First-principles data

PBEsol run on Fe4Os4La3B6 [Fmm2, #42] finished: V/N = 12.9 Å^3/atom
PBEsol run on Sn2Si [Imm2, #44] finished: V/N = 30.6 Å^3/atom
LDA run on 3R-MoSSe finished: V/N = 17.9 Å^3/atom
r²SCAN run on ZrSrO2 [R3m, #160] finished: V/N = 19.2 Å^3/atom